According to DD-RSH-CAM, a germanium-for-bismuth substitution (Ge_{Bi}) in BiSbTe₃ [P2/m, No. 10] (ordered alloy) has a nearest-neighbour Ge–Te distance, charge state -1 of 2.87 Å and an off-center displacement of Ge (charge state -1) of 0.02 Å.